amorphous SiO2 with 4.1 OH per 100 Å² of surface, reaction O-H* + Hf(OiPr)4 → O-Hf(OiPr)3* + iPrOH (Hf(OiPr)4 = tetraisopropoxohafnium) at a full inhibitor layer of acetic acid (bound by AcOH + OH* → C2H3O2* + H2O; 3.4 per nm²), 1.45 nm² cell / ωB97M-V//r2SCAN+rVV10 (remark: not checked against measurements; from a constrained structure, not a true saddle; one patch of a glass that a learned potential made; the slab has a lower form; the true top may be higher) / transition-state energy (relative to the separated reactants) -0.85 eV / activation barrier (from the adsorbed state) 1.00 eV / shift of the transition-state energy by the inhibitor (inhibited less uninhibited surface, each at its best site) 0.40 eV